formula & space group & method & remark & energy difference ΔE vs. the rutile-type polymorph [meV/atom] \\
\hline
cotunnite-type calcium dihydride & No. 62 & PBEsol & - & -158.2 \\
fluorite-type dibismuth tetroxide & - & HSE06 & doubtful: it includes the strain energy of another functional's geometry & 148.9 \\
tantalum(IV) oxide & No. 14 & WC & doubtful: it includes the strain energy of another functional's geometry & -20.63 \\
PbO2 & I41/amd & RPA@r2SCAN & - & 82.10 \\